First-principles data

Si (space group P2<sub>1</sub>/m), (010)-oriented surface, 9.6-Å-thick slab passivated with hydrogen by DFT-r2SCAN (remark: doubtful: the cell isn't fully relaxed) -> surface energy relative to the bulk and H2 molecules 0.099 J/m²